First-principles data

Au2In2Sn in P3m1, #156 by r2SCAN meta-GGA => volume per atom 24.4 Å3/atom